{"compound": "thermal atomic layer deposition of Ru on Ru(0001) from Ru(CO)₅ and O₂, with Ru(CO)₅ dosed first", "system": "doses: 10 Pa for 2 s then 100 Pa for 10 s, with 5 s purges", "method": "a mean-field microkinetic model on optB88-vdW//rev-vdW-DF2 (worse than guessing on published processes)", "remark": "this model missed its lab check; the model has no sink for the precursor's carbon, so any that stays limits growth", "lowest temperature of the ALD window (scanned from 50 to 400 °C) [°C]": 50}